Computed values

Compound; Space group; Method; Static dielectric constant
Al2TiO5; Pnma, No. 62; r²SCAN; 13
BaSiO2(CN2); Cm, No. 8; PBE0; 7